Calculated properties

Formula & Space group & Case & Functional & Calculated E_gap [eV] & observed \\
\hline
zinc-blende CdTe & F-43m, no. 216 & ε_biax = +1% in the (110) plane & GGA-PBEsol & 0.56 & unstrained CdTe (zinc blende, F-43m): band gap = 1.5 eV \\
Mg3BN3 & P63/mmc, no. 194 & ε_biax = +1.6% in the (10-10) plane & r²SCAN & 1.82 & - \\
ZrGe2 & P6222, no. 180 & - & WC & 0.00 & ZrGe2 (oC12 (ZrSi2), Cmcm): band gap = 0 eV (a metal, no gap) \\
BiAgCaBa & F-43m, no. 216 & - & r²SCAN & 0.17 & - \\
H4SnNCl3 & R3, no. 146 & - & sX-LDA & 1.93 & - \\
H2InCl5 & P1, no. 1 & - & DD-r²SCANH & 6.93 & - \\
YLaSiSe & R3m, no. 160 & lattice fixed to that of LaYGeSe & HSE & 0.00 & - \\
In3CdBa & I-4m2, no. 119 & -2% [100] uniaxial strain & HSE & 0.00 & - \\
AgInGa4Te4Se4 & P-42m & - & DFT-LDA & 0.23 & - \\
Y2Se2Te & Immm, no. 71 & lattice fixed to that of Sc2Se2Te & HSE12 & 1.52 & - \\
TiTaCu & P4/nmm & at 6 GPa & r²SCAN & 0.00 & - \\
Ni2Ta & Cmmm, no. 65 & - & r²SCAN & 0.00 & - \\
SnLa3O & Pm-3m, no. 221 & ε_biax = -0.8% in the (001) plane & HSE & 0.00 & - \\
CuLaOS & P4/nmm, no. 129 & at p = 5 GPa & DFT-LDA & 1.66 & CuLaOS (P4/nmm) at ambient pressure: band gap = 3.1 eV (298 K) \\
Mo2V5 & I4/mmm, no. 139 & - & LAK & 0.00 & - \\
Ca6Se3O2 & C2/m & -1% biaxial strain in the (001) plane & GW (G₀W₀@HSE06) & 1.36 & - \\